Calculated properties

AgGaHg₂Se₄ in I4̄2m, tetragonal; r2SCANh; magnetic moment per atom 0.00 μB/atom
C₂O₆SrZn in R3̄, rhombohedral; r²SCAN; magnetic moment per atom 0.00 μB/atom
ordered K₀.₅Li₀.₅F in P4/nmm, tetragonal; r²SCAN; magnetic moment per atom 0.00 μB/atom
Co₅Sn₇ in I4mm, tetragonal; r²SCAN; magnetic moment per atom 0.00 μB/atom
Ge₃LuNi₂ in I4/mmm, tetragonal; r²SCAN; magnetic moment per atom 0.00 μB/atom
stannite-type CdCu₂S₄Sn; r²SCAN; magnetic moment per atom 0.00 μB/atom
Li5Fe5Cr2O12 in C2; r²SCAN; magnetic moment per atom 0.00 μB/atom
InLuO₃ in Ibca, orthorhombic; r2SCANh; magnetic moment per atom 0.00 μB/atom